r2SCAN gives CaGeF4 (Amm2, #38) a mean electron effective mass of 0.58 m_e. PBEsol gives KIBr2 (R-3m, #166) a mean electron effective mass of 0.73 m_e. PBEsol+D3(BJ)+SOC predicts that Be2STe (I-42d, #122) (remark: doubtful) has a mean electron effective mass of 0.34 m_e. SCAN+rVV10 predicts that MgZnSe2 (I-42d, #122) has a mean electron effective mass of 0.17 m_e. HSE06 predicts that Sb2SiO5 (Cmc2_1, #36) (remark: doubtful: it relaxed to a cell whose proportions differ from the given one's by over 8%) has a mean electron effective mass of 0.50 m_e. r2SCAN predicts that BaHfAs2O8 (C2/m, #12) (remark: doubtful) has a mean electron effective mass of 0.50 m_e. PBEsol predicts that RbNaCa2P2 (P4mm, #99) (remark: doubtful) has a mean electron effective mass of 0.28 m_e. r2SCAN+rVV10 gives K2GaBiO4 (P2/m, #10) a mean electron effective mass of 0.61 m_e.